Calculated properties

Task: estimate the r2SCAN result for Li2Ag2MgF6 [C2/m].
Answer: hole mass (at 5° from [101]) 1.9 m_e and hole mass (along b) 14 m_e

Task: estimate the r2SCAN+rVV10 result for NH4(HF)3F [R3c].
Answer: hole mass (in the ab plane) 44 m_e and hole mass (along c) 5.3 m_e

Task: estimate the r2SCAN+rVV10 result for BaS2 [C2/c].
Answer: hole mass (at 12° from a) 0.95 m_e, hole mass (along b) 2.9 m_e and hole mass (at 12° from the normal to the ab plane) 6.4 m_e

Task: estimate the r2SCAN result for TlInO3 [R-3].
Answer: hole mass (in the ab plane) 4.1 m_e and hole mass (along c) 3.0 m_e

Q: What does r2SCAN+U give for CuNiFe4O8 [C2/m]?
A: The hole mass (at 5° from the normal to the bc plane) is 1.8 m_e, the hole mass (at 5° from c) is 5.0 m_e and the hole mass (along b) is 6.9 m_e.

Q: What does r2SCAN give for SbO(SO4) [P-1]?
A: The hole mass (at 11° from [110]) is 0.73 m_e, the hole mass (at 11° from the normal to the ab plane) is 1.5 m_e and the hole mass (at 15° from [1−10]) is 5.2 m_e.

Task: estimate the r2SCAN+U result for Li2Fe(AsO4)(CO3) [P2_1/m].
Answer: hole mass (along a) 11 m_e

Q: What does r2SCAN+rVV10 give for C12H13F3N2O5 [P1]?
A: The hole mass (along a) is 4.8 m_e.

Task: estimate the r2SCAN+U result for Cr2PaNpO8 [C2].
Answer: hole mass (at 9° from the normal to the ab plane) 2.2 m_e, hole mass (at 9° from a) 2.9 m_e and hole mass (along b) 4.0 m_e

Q: What does r2SCAN give for La2HfO5 [Pnma]?
A: The hole mass (along b) is 2.8 m_e, the hole mass (along c) is 3.0 m_e and the hole mass (along a) is 19 m_e.

Task: estimate the r2SCAN+rVV10 result for C7H6ClNO3S [P2_1/c].
Answer: hole mass (along b) 2.3 m_e and hole mass (along c) 27 m_e

Q: What does r2SCAN give for KLiZnO2 [C2/m]?
A: The hole mass (along b) is 1.7 m_e, the hole mass (along [10−1]) is 1.7 m_e and the hole mass (at 19° from [101]) is 8.4 m_e.